Computed values

At the r2SCAN level, the P_Si–H complex near the Si(001)/Al₂O₃ interface (d = 3.2 Å into Si, interface 1: upper Si(001)/Al₂O₃) (remark: one site in one model; shallow levels aren't counted; the passivant doesn't stay bonded at the defect) shows a charge state of lowest formation energy over the whole Si band gap of 0.00 e.
According to HSE06, the complex formed by a strontium substitutional on hafnium and a strontium substitutional on hafnium in ordered Hf₀.₅Zr₀.₅O₂ (space group Pc) (polar orthorhombic phase, Hf and Zr in alternate (001) planes, charge -1, spin 1/2, about C1 symmetry, nucleus: Sr with 8 O at 2.34 to 3.08 Å, part of the defect, 3.51 Å from the atom with the most spin) (remark: this charge is never the stable one; the isotropic part lacks core polarization) has a ⁸⁷Sr principal hyperfine coupling constant of smallest magnitude of -0.04 MHz, a ⁸⁷Sr A-tensor principal component (second largest in magnitude) of -0.04 MHz and a ⁸⁷Sr principal hyperfine coupling constant of largest magnitude of -0.27 MHz.
At the r2SCAN + T-matrix and Boltzmann transport level, a gadolinium substitutional on indium in indium gallium zinc oxide (space group R3m) (ordered cell, neutral defect density 1e20 cm⁻³) (remark: this method missed its lab check; the real, disordered material conducts heat much less well) shows a mean phonon-defect scattering rate τ⁻¹ at a frequency of 0.5 THz of 0.0045 ns⁻¹, a mean phonon-defect scattering rate τ⁻¹ at a frequency of 1 THz of 0.080 ns⁻¹, a mean phonon-defect scattering rate τ⁻¹ at a frequency of 1.5 THz of 0.59 ns⁻¹, a mean phonon-defect scattering rate τ⁻¹ at a frequency of 2 THz of 25 ns⁻¹, a mean phonon-defect scattering rate τ⁻¹ at a frequency of 3 THz of 24 ns⁻¹ and a mean phonon-defect scattering rate τ⁻¹ at a frequency of 4 THz of 39 ns⁻¹.
At the r2SCAN+rVV10 level, the reaction O-H* + O-Ti(C5Me5)(OMe)2* → (O)2Ti(C5Me5)(OMe)* + MeOH (later ligand exchange; following O-H* + Ti(C5Me5)(OMe)3 → O-Ti(C5Me5)(OMe)2* + MeOH; the grafted Ti is bonded to one O of the surface) on amorphous SiO₂ with a surface OH density of 4.1 nm⁻² (slab area 1.45 nm² per cell) (remark: one patch of a glass that a learned potential made) shows a vacuum-aligned highest occupied eigenvalue of the initial slab of -5.58 eV, a pre-reaction slab LUMO (vs. vacuum) of -2.23 eV, a Δμ⊥ per cell (TS minus unreacted surface, positive toward vacuum) of 0.13 e Å and a Hirshfeld (stockholder) charge of the reacting H atom in the transition structure of 0.09 e.
According to LC-ωPBE-D3(BJ)/SMD//B3LYP-D4, the aqueous cleavage of the Si-As bond of SiF3-AsH2 (a cluster model of arsenic-doped silicon) by water (extra explicit H2O: 3, medium: pure water, mechanism: associative) (remark: this method missed its lab check; in ωB97M-V/SMD it lies below a neighboring minimum, so is no barrier from that side) has a ΔG‡(TS1) vs. separated reactants (Si–O formation, 25 °C) of 28.8 kJ mol⁻¹ and a ΔG‡(TS2, H transfer) measured from the separated reactants at 25 °C of 10.8 kJ mol⁻¹.
At the HSE06 on r2SCAN geometries level, a Ga atom (bonded to 4 O; to 5 O without the defect; 2.03 Å from the defect) at an O vacancy (charge +2; the missing O was bonded to 1 In and 2 Ga; nearest metals Ga at 2.0 Å, Ga at 2.1 Å, In at 2.2 Å, Ga at 3.3 Å and Ga at 3.5 Å) in a-InGaO (In:Ga = 1:2) (remark: such values missed their lab check; a learned potential made the glass) shows a ⁷¹Ga C_Q of -11.5 MHz.
At the HSE06 level, a lead substitutional on zirconium in monoclinic zirconia (space group P2₁/c) (overall spin moment 1 μB when the defect charge is +1, 0 μB when it is 0) (remark: such energies were too low in their lab check) shows a vertical emission energy for radiative electron capture at charge state +1 of 3.47 eV.
At the optB86b-vdW level, 6-layer MoS₂ in the AbA CaC AbA BcB AbA BcB stacking sequence (stacking sequence read from the bottom up, capital letters denote anions) (remark: not checked against measurements; this method probably binds layers somewhat too strongly) shows an interlayer binding energy per interface of 25.23 meV Å⁻².
According to PBE0-D3(BJ)/SMD//B3LYP-D4, HF + Ti(OH)(OSiH₃)₃ → SiH₃(OH) + TiF(OH)(OSiH₃)₂ (in water) (non-ionized species at 1 mol·L⁻¹ in pure water, solvent not modeled explicitly) (remark: checked against only a few measurements; the continuum hydrates HF too weakly) has a Gibbs free energy change for the reaction at 25 °C of -27.1 kJ mol⁻¹.
According to r2SCAN, the 12 non-hydroxyl O atoms (those within 4 Å of the defect) at interstitial H (charge -1; as a hydroxyl; nearest metals Zn at 2.4 Å, Zn at 2.5 Å, Zn at 2.6 Å, Zn at 2.6 Å and Ga at 3.2 Å) in amorphous Ga-Zn oxide (Ga:Zn = 1:2) (remark: not checked against measurements; a learned potential made the glass; metals trap two of the electrons, and in HSE06 such forms are almost never as stable as charge +1; includes a lasting rearrangement of the glass; without the cell's charged background, about 0.2 eV higher per unit of positive charge) has a site-averaged initial-state O 1s CLBE shift relative to the same sites without the defect of -0.02 eV.
According to LDA on r2SCAN+rVV10 geometries, a shorted capacitor of polar (Pca21) Hf0.5Zr0.5O2 (001) on Ti-ended TiN(111) and under Pd(111) (8 cation planes thick, ordered alloy, rock-salt TiN and fcc Pd strained to fit the film, abrupt single-domain model, polarization counted from cubic fluorite) (remark: not checked against measurements; the top electrode is strained by up to 5.4%; such voltages were far off in lab checks, mostly with the wrong sign) has a built-in voltage Vbi (top minus bottom electron barrier, D = 0) of 1.66 V.
According to RPBE//rev-vdW-DF2, an adlayer of dmbd on Al/Ru-terminated RuAl(110) (1.01 nm² cell, dmbd: 2,3-dimethylbutadiene) (remark: not checked against measurements; at best metastable in rev-vdW-DF2; a forced packing, past saturation) has a mean energy of adsorption per adsorbed species at 4.9 nm⁻² (more negative = stronger binding, zero = unbound) of 2.09 eV.
According to ωB97X-D3(BJ), gaseous W(NH2)4F2 has a dipole moment of 2.10 D.
At the r2SCAN with semicore states level, an O atom (bonded to 2 In and 2 Zn at 1.99 to 2.22 Å) in a-InZnO (In:Zn = 2:1) (pristine, quenched model 4) (remark: such values missed their lab check; a learned potential made the glass) shows a ¹⁷O quadrupole coupling constant (C_Q) of 2.08 MHz.
According to PBEsol on HSE06 geometries, Li on Ga's site next to Ti on Ga's site in β-Ga2O3 (space group C2/m) (charge 0, spin 1/2, on the Ga site with 4 O at a mean 1.84 Å and the Ga site with 6 O at a mean 2.00 Å, about C1 symmetry, nucleus: Ga with 4 O at 1.82 to 1.86 Å, 3.3 Å from the atom with the most spin) (remark: the isotropic part lacks core polarization) has an isotropic hf interaction constant a of ⁶⁹Ga of -23.1 MHz and an anisotropic part (A∥ − a_iso)/2 of the ⁶⁹Ga hyperfine interaction of 0.69 MHz.
At the HSE06 on r2SCAN geometries level, InN (hexagonal, P63mc) with 6.25% Si occupancy on the In site (2.0×10²¹ cm⁻³) (periodically doped with neutral impurities, r2SCAN cell parameters from before doping, excluding SOC) (remark: this method missed its lab check) shows a conductivity effective mass along c (pristine host, rigid-band model, same electron density) of 0.496 m_e and a free-carrier optical mass for light polarized perpendicular to c (rigid-band host, equal electron concentration) of 0.536 m_e.
At the PBEsol ΔSCF on HSE06 geometries level, a Zn atom (bonded to 3 O at 1.86 to 2.25 Å, 1 Zn at 2.59 Å and 1 Ga at 2.79 Å; 1.7 Å from the defect's centre; 0.8 Å into the amorphous InGaZnO4 from the interface) at an O vacancy (charge 0; 2.2 Å into the amorphous InGaZnO4 from the interface) in a stack of amorphous SiO2 on amorphous InGaZnO4 (remark: atoms' shifts narrowly missed their lab check; one small model of the interface) shows a ΔBE(Zn 2p) vs. the interior mean of defect-free amorphous InGaZnO₄ of 0.26 eV, a zinc 2p chemical shift excluding final-state screening, referred to the average photoemission line inside the amorphous InGaZnO₄ film without the defect of 0.76 eV and a screening contribution to the Zn 2p binding-energy shift with respect to the average inside the a-InGaZnO₄ without the defect of -0.50 eV.
At the HSE06 level, an interstitial H defect in the near-interface region of an Al₂O₃/4H-SiC(0001) stack (2.4 Å into the amorphous Al₂O₃ from interface 2, the C face, (000-1), of 4H-SiC against Al₂O₃, bonded to 1 O at charge +1, bonded to 2 Al at charge -1) (remark: one site in one model; one charge is only metastable; the H stays a proton, with its electrons on the stack's own atoms; its depth differs with its charge; this method missed its lab check; includes rebonding) shows a ΔQ = (Σ mi ΔR_i²)^½ between charge states 0 and -1 of 12.6 amu^½ Å.
At the G0W0@ωB97X-D3(BJ)//ωB97X-D3(BJ) level, gaseous BMe2(acac) (name: (acetylacetonato)dimethylborane) (remark: not checked against measurements) shows an EB of occupied level 19 (numbered from the HOMO, degenerate levels grouped) of 21.2 eV, an EB of occupied level 20 (numbered from the HOMO, degenerate levels grouped) of 22.2 eV, an EB of occupied level 21 (numbered from the HOMO, degenerate levels grouped) of 23.3 eV, an EB of occupied level 22 (numbered from the HOMO, degenerate levels grouped) of 24.6 eV, an EB of occupied level 23 (numbered from the HOMO, degenerate levels grouped) of 25.4 eV and an EB of occupied level 24 (numbered from the HOMO, degenerate levels grouped) of 32.1 eV.
According to r2SCAN, a calcium substitutional on tungsten in ditungsten carbide (space group P-31m) (chemical potentials bounded by the elemental phases or spontaneous vacancy formation, competing compounds not considered) (remark: not checked against measurements) has a dissolution energy of Ca from bulk Ca (W-rich) of 1.02 eV and a dissolution energy of Ca from bulk Ca (C-rich) of 0.98 eV.
According to RPBE on r2SCAN geometries, Ta solute in zirconium diboride (space group P6/mmm) (chemical potentials bounded by the elemental phases or spontaneous vacancy formation, competing compounds not considered) (remark: not checked against measurements; may not be converged with the cell's size; this route is in doubt) has an equilibrium Ea for interstitial diffusion from the ground-state site, Zr-rich of 13.53 eV and an equilibrium Ea for interstitial diffusion from the ground-state site, B-rich of 16.51 eV.
According to r2SCAN, an In atom (with a share of the trapped electrons; neighbours O at 2.14, 2.16, 2.27 and 2.35 Å; nearest metal Zn at 2.67 Å; 1.74 Å from the defect) at an O vacancy (charge 0; the missing O was bonded to 2 In and 1 Zn; nearest metals Zn at 1.6 Å, In at 1.7 Å, In at 1.8 Å, In at 3.3 Å and Zn at 3.6 Å) in a-InZnO (In:Zn = 1:2) (remark: such values missed their lab check, which had only other elements; a learned potential made the glass) has an indium-115 quadrupolar coupling C_Q of -189 MHz and an asymmetry ηQ of the quadrupole coupling tensor of 0.28.
At the harmonic transition-state theory on optB88-vdW//rev-vdW-DF2 level, Ir(acac)3(ads) → Ir(CH₃C(O)CC(CH₃)O)(acac)2(ads) + H(ads) on CO-precovered Ir(111) (3.7 CO/nm²) (1.61 nm² cell, acac: acetylacetonate) (remark: the same calculation in rev-vdW-DF2 missed its lab check on clean surfaces' barriers; may be too fast, as any rise to the separated fragments isn't counted) shows a log₁₀ of the forward rate constant kf (s⁻¹) at 200 °C of 7.5, a log₁₀ of the forward rate constant kf (s⁻¹) at 300 °C of 8.5 and a log₁₀ of the forward rate constant kf (s⁻¹) at 400 °C of 9.3.
At the r2SCAN+rVV10 level, I adsorbed on clean InP(110), coverage 12.2 nm⁻² (1.47 nm^2 surface supercell) (remark: a lower structure may exist; a rebuilt layer, which a real surface needn't reach; from a provisional projection) shows a ⟨ICOHP⟩ of intact In–P back bonds before modification (lifted surface In bearing 3 added I) of -5.07 eV and a post-modification average ICOHP of the intact back-bonds to P from a raised surface In coordinated to 3 added I of -3.64 eV.
At the HSE06 level, Mg on Ga's site with added H near the interface of Si3N4 on the polar faces of GaN (5.9 Å into the GaN from interface 1, the Ga face, (0001), of GaN against Si3N4) (remark: one site in one model; not checked against measurements) shows a reaction energy ΔE of passivation by atom exchange with H₂ molecules, for a Fermi level in the middle of the GaN band gap (ΔE < 0 if exothermic) of -0.08 eV.
According to r2SCAN, the complex formed by a silicon substitutional on aluminum and a carbon substitutional on aluminum in α-alumina (charge 0, atom: C with 3 O at 1.50 Å and 1 Al at 2.10 Å, part of the defect) has a QTAIM atomic charge of C in the ground state of 0.83 e.
At the r2SCAN level, RuSi (space group Pm-3m) (in shear on (110) along [1-11], other stresses relaxed) shows an E_strain at shear strain γ = 1.4% of 1.0 meV per atom, an E_strain at shear strain γ = 3.5% of 6.1 meV per atom, an E_strain at shear strain γ = 7% of 25.6 meV per atom and an E_strain at shear strain γ = 10.5% of 58.1 meV per atom.
According to r2SCAN+rVV10//rev-vdW-DF2, SiCl₄ on the Si-terminated tetragonal MoSi₂(112) surface at an initial Br coverage of 6.5 atoms/nm² (cell cross-section 1.24 nm^2) (remark: the same calculation in rev-vdW-DF2 missed its lab check on clean surfaces; the surface itself rearranges; the layer has a lower arrangement that the search missed) has an adsorption energy (negative values indicate binding) of -0.40 eV and a coverage-induced change in adsorption energy from the clean surface (positive if weaker) of 0.03 eV.
According to PBEsol on r2SCAN geometries, zirconium diffusion via vacancies in vanadium nitride (space group P-6m2) (V-site substitutional–vacancy pair, vacancy also on the V site) (remark: not checked against measurements; a structure wasn't relaxed in its final electronic state) has a solute–vacancy binding energy (positive = attractive) of 1.02 eV.
According to r2SCAN+rVV10, the band of the antisymmetric C-H stretch of CH3 bonded to N (the lower in wavenumber of 2 such; 4 modes per cell) at the reacting site before the step N-Hf(NH2)(NMe2)2* + NH3 → N-Hf(NH2)2(NMe2)* + HNMe2 (earlier: Hf(NMe2)4 binds at N-H and loses NMe2 as HNMe2, then NH3 replaces the grafted group's NMe2 with NH2, releasing HNMe2) on (0001) surface of β-Si₃N₄ bearing 6.0 NH₂ and 6.0 NH per square nanometer (supercell cross-section 1.5 nm²) (remark: such values missed their lab check in r2SCAN+rVV10) has a lowest harmonic frequency in the band of 2925 1/cm, a ν̃_harm of the band's highest-wavenumber component of 2954 1/cm, a harmonic wavenumber for polarization perpendicular to the surface of 2937 1/cm and an ω_harm (E ∥ surface) of 2932 1/cm.
According to rev-vdW-DF2 on r2SCAN+rVV10 geometries, Sc adatom on a free-standing 1T-PtS₂ monolayer with a nearest-neighbour S divacancy across the layer, one vacancy in the top and one in the bottom face (remark: the same calculation in r2SCAN+rVV10 missed its lab check; the empty opening is metastable; a lower state that displaces an atom of the sheet isn't counted) has an E_ads at the most favorable site, referenced to the isolated atom, positive for binding of 6.61 eV and an energy relative to an adatom on the pristine sheet at its deepest site of -2.27 eV.
At the PBEsol on r2SCAN geometries level, amorphous La₂Si₂O₇ with one added Ca atom (charge state +2, averaged over cells) (remark: not checked against measurements; a learned potential made the glass) shows a barrier to diffuse 10 Å from its lowest-energy site of 2.07 eV.